DFT results

| crystal | case | theory | remark | result |
|---|---|---|---|---|
| tetragonal germanium(IV) oxide | hydrogen–vacancy defect pair (H<sub>i</sub>–v<sub>O</sub>), charge +1, atom: Ge with 5 O at 1.79 to 1.86 Å, 2.1 Å from the defect | HSE06 ΔSCF on r2SCAN geometries | such values missed their lab check; the H fills the vacancy | Ge 2p core-level shift relative to the perfect crystal 0.56 eV |
| 4H-carborundum | oxygen–germanium defect pair (OC–GeSi), 4H polytype, charge +2, on the C site with 4 Si at 1.88 to 1.90 Å and the Si site with 4 C at 1.89 to 1.90 Å, atom: Ge with 3 C at 1.90 Å and 1 O at 2.24 Å, part of the defect | HSE06 ΔSCF on r2SCAN geometries | such values missed their lab check | Ge 2p core-level shift with respect to Ge_Si in the 0 charge state 1.81 eV |